First-principles data

According to r2SCAN meta-GGA, Pb₂TiSnO₆ (Pmm2) (+0.5% [100] uniaxial strain) has a CBM effective mass of 0.65 m_0.
At the revPBE level, ScB₂N₃ (Amm2) (at the lattice parameters of AlB₂N₃) shows a CBM effective mass of 0.60 m_0.
At the DFT (PBEsol) level, BaSr₂Sn₃O₉ (P4/mmm) (under biaxial strain of +1.6% in the (001) plane) shows a CBM effective mass of 0.17 m_0.
At the mBJ level, H₂CdTiO₄ (Pm) shows a CBM effective mass of 2.98 m_0.
At the DFT-LDA level, HfSn3O8 (I-42m) shows a CBM effective mass of 0.23 m_0.
At the DFT (PBEsol) level, InGa₃O₆ (Cm) (under biaxial strain of -1% in the (010) plane) shows a CBM effective mass of 0.22 m_0.
At the GLLB-SC level, HfSnO₄ (P4/mmm) shows a CBM effective mass of 0.31 m_0.
According to r2SCAN meta-GGA, WMoO₄ (Cm) (4.5 GPa) (remark: doubtful) has a CBM effective mass of 0.64 m_0.
According to DFT (PBE), NaGeNO (Pca2₁) (sheared by +3% between the [001] and [010] axes) has a CBM effective mass of 0.33 m_0.
According to LDA+U, rhombohedral BiFeO3 (R3c) (at 10 GPa) has a CBM effective mass of 1.33 m_0.
At the PBE+D3(BJ) level, Zn2SO4 (P2/c) shows a CBM effective mass of 0.39 m_0.
According to DFT (PBE), NaBiHf₂O₆ (P4mm) (remark: doubtful) has a CBM effective mass of 0.98 m_0.
According to PW91, MgCdPb2O4 (Pm) has a CBM effective mass of 0.60 m_0.
According to DFT (PBEsol), Ba₃HfZr₂O₉ (Cmm2) (at the lattice parameters of Ba₃HfTi₂O₉) has a CBM effective mass of 0.45 m_0.
At the GFN1-xTB (tight binding) level, α-PbO2-type titania (-1% [010] uniaxial strain) (remark: doubtful) shows a CBM effective mass of 3.79 m_0. Experimentally, unstrained TiO2 (anatase, I41/amd) has an electron mass of 1 m_e (smallest effective mass, slightly oxygen-deficient).
At the DFT (PBE) level, ilmenite-type MnNiO₃ (R3̄) (+4.5% strain along [11̄00], no Poisson relaxation) (remark: not the ground state; doubtful) shows a CBM effective mass of 2.36 m_0.
According to mBJ, LaBiGa₂O₆ (P4/mmm) (12 GPa) (remark: doubtful) has a CBM effective mass of 0.73 m_0.
At the DFT-LDA level, SnZnS₂ (R3m) shows a CBM effective mass of 0.41 m_0.
At the AM05 level, MgSb₂TiS₆ (R3) shows a CBM effective mass of 1.22 m_0.
At the DFT (PBE) level, HfZrO₄ (hafnium zirconate) (Pc) (under biaxial strain of +1.5% in the (100) plane) (remark: doubtful) shows a CBM effective mass of 1.98 m_0.
According to revTPSS, tetragonal lead titanium oxide (under biaxial strain of +1.5% in the (001) plane) (remark: doubtful: the result may have an error that comes from the set-up or the analysis) has a CBM effective mass of 0.78 m_0.
At the r²SCAN+SOC level, Bi₂PbHfO₆ (R3̄) (3 GPa) shows a CBM effective mass of 0.75 m_0.
At the r2SCAN meta-GGA level, Pb₃Zr₂SnO₉ (P4/mmm) (4 GPa) (remark: doubtful) shows a CBM effective mass of 0.29 m_0.
According to DFT (PBEsol), InSc₂AlS₆ (R3) has a CBM effective mass of 0.67 m_0.